We ran HSE06 on monoclinic SrBiO₄B (P2₁/c) and found that its theoretical least direct gap is 4.74 eV, its theoretical band gap with spin-orbit coupling is 4.25 eV and its theoretical least direct gap with spin-orbit coupling is 4.31 eV.